First-principles data

r²SCAN run on amorphous InZnO_x (In/Zn = 1/1), In atom (bonded to 5 O; 3.84 Å from the defect) at an O vacancy (charge +2; the missing O was bonded to 3 In and 1 Zn; nearest metals In at 2.1 Å, Zn at 2.5 Å, In at 2.6 Å, In at 2.6 Å and In at 3.5 Å) (remark: such values missed their lab check, which had only other elements; a learned potential made the glass; includes a lasting rearrangement of the glass) finished: nuclear quadrupole interaction constant C_Q(¹¹⁵In) = -461 MHz, quadrupole asymmetry parameter η = 0.48
r²SCAN run on vanadium nitride (space group P-6m2) finished: a = 2.731 Å, unit cell dimension c = 2.638 Å
HSE06 on r2SCAN geometries run on amorphous multicomponent oxide with In, Ga and Zn cations in a mole ratio of 1:1:4, Ga atom (bonded to 4 O; 2.31 Å from the defect) at interstitial H (charge -1; as H on metal; nearest metals Ga at 1.5 Å, Ga at 2.3 Å, Zn at 2.5 Å, Zn at 3.0 Å and Ga at 3.1 Å) (remark: such values missed their lab check; a learned potential made the glass; usually not the lowest form at this charge) finished: ⁷¹Ga QCC (C_Q) = -10.5 MHz
r²SCAN run on LiNbO3-type lithium tantalate, Li-site Na (remark: this charge state isn't settled) finished: Q_Bader(Na), q = +4 = 0.87 e, Q_Bader(Na), q = +3 = 0.88 e, Q_Bader(Na), q = 0 = 0.86 e
B2GP-PLYP-D3(BJ)//ωB97X-D3(BJ) run on gaseous ZrCp2Me2, name: bis(cyclopentadienyl)dimethylzirconium (remark: not checked against measurements) finished: vertical ionisation energy (VIE) = 8.43 eV, adiabatic ionization energy = 7.63 eV, EA (adiabatic) = 0.13 eV, vertical detachment energy (VDE) of the anion = 0.33 eV
r²SCAN run on B-niobium pentoxide (space group C2/c), O-site H, 8f position, CN = 2 (Nb), average neighbour distance 1.94 Å finished: dNN(H–Nb) at q = 0 = 1.90 Å, hydrogen displacement from the lattice site in the 0 charge state = 0.10 Å
HSE06 on r2SCAN+rVV10 geometries run on HfO2:Ti (6.25 cat%) in the monoclinic P21/c phase, in-plane lattice fixed to the polar phase's (111) plane at -2% biaxial strain, most stable orientation of this phase, one Hf30Ti2O64 special quasirandom structure (remark: not checked against measurements; the monoclinic phase is strongly distorted) finished: theoretical VBM–CBM gap (counting any defect levels) = 4.98 eV
harmonic transition-state theory on optB88-vdW//rev-vdW-DF2 run on CH2CH(ads) → CH2C(ads) + H(ads) on Si-terminated Mo5Si3(110) (remark: the same calculation in rev-vdW-DF2 missed its lab check on barriers; the barrier may be too low, as DFT didn't follow the whole path) finished: log10 of the rate constant of the forward reaction in s⁻¹ at 200 °C = 5.4, log10 of the rate constant of the forward reaction in s⁻¹ at 300 °C = 6.8, log10 of the rate constant of the forward reaction in s⁻¹ at 400 °C = 7.7, log10 of the site-normalized backward rate constant in s⁻¹ at unit coverages, 300 °C = 4.5
LAK on r2SCAN geometries run on InGaZnO4 (amorphous, low density, 5.24 g/cm³), In atom (with a share of the trapped electrons; neighbours O at 2.06, 2.14 and 2.17 Å; nearest metal In at 2.84 Å; 1.57 Å from the defect) at an O vacancy holding one H (charge -1; as H on metal; the missing O was bonded to 2 In and 1 Zn; nearest metals In at 1.6 Å, In at 1.8 Å, Zn at 2.2 Å, Zn at 2.6 Å and In at 3.4 Å) (remark: such values missed their lab check, which had only other elements; a learned potential made the glass; metals trap two of the electrons, and in HSE06 such forms are almost never as stable as charge +1) finished: nuclear quadrupole interaction constant C_Q(¹¹⁵In) = 299 MHz, quadrupole asymmetry parameter η = 0.30
r2SCAN with HSE06 band edges + a hydrogenic model with r2SCAN's band mass run on indium nitride, H interstitial (remark: an unsure finite-size correction; this method missed its lab check) finished: ε(+1/0) − Ev = 0.67 eV, Ec − ε(+1/0) = 0.01 eV
optB88-vdW//rev-vdW-DF2 run on the reaction H2O* + O* → 2 OH* on Si-terminated tetragonal MoSi2(112) precovered with 14.5 O per nm², 1.24 nm² cell (remark: not checked against measurements; the surface itself rearranges; the layer rearranges into a lower form than its reference; the layer has a lower arrangement that the search missed; may include a further rebuilding of the surface) finished: reaction energy with each species adsorbed separately = -0.05 eV
PBEsol on r2SCAN geometries run on SiC (space group P63mc), single Shockley stacking fault (3,1) on (0001), 4H polytype, Zhdanov numbers counted towards the Si face, with 2×10²⁰ free electrons per cm³ (remark: not checked against measurements) finished: fault energy per unit area = -0.2 mJ/m²
r2SCAN on r2SCAN+rVV10 geometries run on hydroxylated monoclinic HfO2(-111) surface (2.3 terminal OH/nm², 2.3 bridging OH/nm²), Hf atom (in C4H12HfN2; bonded to 2 N, and to 4 O of the surface) of the adsorbed product of the step O-H* + O-Hf(NMe2)3* → (O)2Hf(NMe2)2* + HNMe2 (earlier: Hf(NMe2)4 binds at O-H and loses NMe2 as HNMe2), adsorbate coverage of 0.76 per nm² (remark: the product may have lower forms) finished: ground-state Bader charge of Hf = 2.45 e, Bader charge of Hf with the core hole (hole charge included) = 2.52 e, Bader electrons gained by the adsorbate upon core-hole creation (overestimates the charge transfer) = 0.49
ωB97M-V/SMD//B3LYP-D4 with no outer waters run on aqueous-phase [Sn(OH)3]−, singlet, trigonal-pyramidal structure finished: IAO charge on Sn = 0.99 e, mean IAO partial charge on the OH ligands = -0.66 e, partial charge on the most positive H atom from intrinsic atomic orbital analysis = 0.369 e
r2SCAN + harmonic transition-state theory run on an O vacancy near the interface of amorphous Al2O3 on amorphous InGaZn4O7, 6.4 Å into the amorphous InGaZn4O7 from interface 1, total charge 0, reaction: the O vacancy + H2 → 2 H on its cations (remark: one path at one site in one model; only H's modes are counted; no tunnelling; not checked against measurements) finished: factor by which the forward reaction is faster with hydrogen than with deuterium at 125 °C = 3.6, factor by which the forward reaction is faster with hydrogen than with deuterium at 400 °C = 2.5, reverse H/D kinetic isotope effect at 125 °C = 2.2, reverse H/D kinetic isotope effect at 400 °C = 1.7
r2SCAN + Boltzmann transport run on C54 TiSi2(100) with a flat, clean surface, primitive surface cell, with a the shortest axis and c the longest (remark: this method missed its lab check on pure metals) finished: surface diffuseness 1 − p (0 = fully specular) = 0.426, Δρ·d per surface, thick-film limit, averaged over current directions = 11.19 μΩ cm nm, thickness-normalized surface resistivity contribution, Δρ·t per surface, thick film, [010] current direction = 10.31 μΩ cm nm, thickness-normalized surface resistivity contribution, Δρ·t per surface, thick film, [001] current direction = 12.07 μΩ cm nm, 1 - p, unrelaxed (0 for a specular surface) = 0.394, (ρ − ρ_bulk)·d per surface of a thick film in the fully diffuse limit = 26.25 μΩ cm nm
PBEsol run on Ta-substituted SrHfO3 perovskite (2 Ta replacing Hf, 1 Sr vacancy, 8-f.u. cell), most favorable arrangement found, cell and ions relaxed, space group P1, pseudo-cubic axes with a ≤ b ≤ c, monodomain fixed-strain response at 0 K (remark: the same calculation in r2SCAN+rVV10 missed its lab check; the cell is polar, so this may be a frozen ferroelectric's response) finished: orientationally averaged static dielectric constant = 37.5, static dielectric constant along a = 37.8, static permittivity εb = 38.8, c-axis static dielectric constant = 36.0
ωB97M-V/SMD//B3LYP-D4 with no outer waters run on the aqueous equilibrium [Ru(H2O)6]³⁺ + C6H5O7³⁻ ⇌ [Ru(C6H5O7)(H2O)3] + 3 H2O, ligand, in any protonation state: citrate (remark: this method missed its lab check; the method's mean absolute error on like measurements is 8.1 log units) finished: log₁₀ K_bind (25 °C) = 42.3, standard free energy of reaction (ΔG°_r, 25 °C) = -241.2 kJ/mol
optB88-vdW//rev-vdW-DF2 run on Al(iPr-amd)(CH3)* → Al(CH3)* + iPr-amd* on Al/Co-terminated CoAl(110), iPr-amd: N,N'-diisopropylacetamidinate (remark: this method puts whole depositions too far uphill) finished: reaction energy with each species adsorbed separately = 0.06 eV
HSE06 (partly with r2SCAN force constants) + T-matrix and Boltzmann transport run on BN (space group F-43m), Zr on B's site, charge +1, no free-carrier scattering, 1e20 defects/cm³ (remark: the same calculation in r2SCAN missed its lab check on dopants that give free carriers; from a small supercell, whose images affect the defect strongly) finished: lattice thermal conductivity κL at 300 K in the mass-only approximation for defect scattering = 362 W/mK
HSE06 on r2SCAN geometries run on amorphous InGaO_x (In/Ga = 1/5), Ga atom (bonded to 4 O; to 5 O without the defect; 2.22 Å from the defect) at an O vacancy holding one H (charge +1; as H on metal; the missing O was bonded to 3 Ga; nearest metals Ga at 2.0 Å, Ga at 2.2 Å, Ga at 2.7 Å, Ga at 3.0 Å and Ga at 3.3 Å) (remark: such values missed their lab check; a learned potential made the glass; includes a lasting rearrangement of the glass) finished: ⁷¹Ga QCC (C_Q) = -26.2 MHz
PBE0-D3(BJ)//ωB97X-D3(BJ) run on the gas-phase ion-pair formation e⁻ + CuCp(NCMe) → CuCp⁻ + MeCN⁺ + e⁻, NCMe: acetonitrile (remark: not checked against measurements; a structure keeps a stray imaginary mode) finished: thermochemical threshold at 0 K = 12.48 eV
harmonic transition-state theory on rev-vdW-DF2 run on the reaction CH3NC(CH3)(O)NCH3* → Me-amd* + O* on Ru(0001), Me-amd: N,N'-dimethylacetamidinate (remark: this method missed its lab check on barriers) finished: log10 of the rate constant of the forward reaction in s⁻¹ at 200 °C = 9.2, log10 of the rate constant of the forward reaction in s⁻¹ at 300 °C = 10.0, log10 of the rate constant of the forward reaction in s⁻¹ at 400 °C = 10.5, log10 of the site-normalized backward rate constant in s⁻¹ at unit coverages, 300 °C = -2.4
PBEsol on r2SCAN+rVV10 geometries run on complex of substitutional iron on the titanium site and one oxygen vacancy at a (100) 180° domain wall in tetragonal PbTiO3, a and b lattice-matched to SrTiO3, defect complex of charge +1 at fractional coordinates (0.5, 0.5, 0.5) and (0, 0.5, 0.5) of the nonpolar parent phase, one per 65 Å² of wall, flat-wall motion imposed (remark: not checked against measurements) finished: DW migration barrier, defect-free, same wall area = 0.317 eV
HSE06 + Boltzmann transport with a constant mean free path run on Rh3Tl2S2 (space group R-3m), r2SCAN structure (remark: not checked against measurements) finished: transverse orbital magnetoresistance Δρ/ρ at Bλ = 100 T nm (averaged over three axes) = 0.42 %, transverse orbital magnetoresistance Δρ/ρ at Bλ = 1000 T nm (averaged over three axes) = 16 %, longitudinal orbital MR (three-axis average, field × mean free path = 100 T nm) = 0.40 %, longitudinal orbital MR (three-axis average, field × mean free path = 1000 T nm) = 13 %
r2SCAN+rVV10 run on polar orthorhombic (Pca21) ZrO2 with Ge on 9.38% of the cation sites, unstressed, one Zr29Ge3O64 special quasi-random structure, single-domain, long axis labelled 1, positive 3 along the polarization relative to the fluorite parent phase (remark: not checked against measurements; the polar phase is strongly distorted) finished: effective thin-film piezoelectric constant d33,f, clamped in plane, along c = -6.60 pm/V
B2GP-PLYP-D3(BJ)//ωB97X-D3(BJ) run on the gas-phase dissociative electron attachment e⁻ + TaO(NH2) → TaO + NH2⁻ (remark: not checked against measurements) finished: thermochemical threshold at 0 K = 3.35 eV
ωB97M-V/SMD//B3LYP-D4 with no outer waters run on [Ge(C2H4NO2)(OH)3] in water, trigonal bipyramidal, singlet, ligand bound by 1 O on N and 1 carbonyl O, protonated at amide N; ligand, in any protonation state: acetohydroxamate finished: HOMO energy level (E_HOMO) = -9.770 eV, E(LUMO) (may correspond to a diffuse state) = 0.633 eV, ΔE_solv (continuum model) = -109.1 kJ/mol, molecular electric dipole moment = 12.85 D
r²SCAN run on cubic indium oxide, Mn interstitial, lowest-energy state along the hop path (remark: the supercell may bias an open shell's anisotropy; not checked against measurements) finished: lowest principal elastic dipole moment at charge +2 and EF = Ev (positive sign: defect expands the lattice) = 10.1 eV, elastic dipole tensor, middle principal component, q = +2, EF at VBM, positive if the defect expands the lattice = 10.1 eV, P_max(q = +2, EF = E_VBM), largest eigenvalue of the elastic dipole tensor (positive = expansion) = 13.4 eV
PBEsol run on La-doped layered hexagonal GaN (8.33% of cation sites, layers held flat), wz (0001) in-plane lattice, ε∥ = +3%, 1 SQS, Ga44La4N48 (remark: not checked against measurements) finished: lattice constant a = 3.350 Å, c-axis length = 4.897 Å
r2SCAN+rVV10 run on amorphous SiOCN with 11% H (modelled as Si40O40N18C10H14), one Ne atom, at one cell's bottleneck, in a ring of 11 Si, 2 C, 2 N and 7 O atoms, centred 2.25 Å from the nearest atom of the undisturbed glass, closest contact Ne to H 2.30 Å (remark: not checked against measurements; the glass is a bond-switching model; the top is approximate, as no saddle converged) finished: activation energy for permeation, from the gas phase to the top of the easiest path through the glass = -0.04 eV, diffusion barrier (highest point on the lowest-barrier path through the glass, relative to the lowest-energy site) = 0.09 eV, ΔZPE (permeation barrier) = 0.02 eV
r2SCAN ΔSCF on r2SCAN+rVV10 geometries run on clean (110) surface of RuAl, Si atom (bonded to 2 C and 2 Cl) of intact adsorbed SiMe2Cl2, adsorbate coverage of 1.00 per nm² (remark: its lab check passed, but had no case like this; at best metastable, as a reacted form is lower) finished: Si 2p3/2 core-level binding energy relative to EF (calibrated against one experimental peak) = 102.39 eV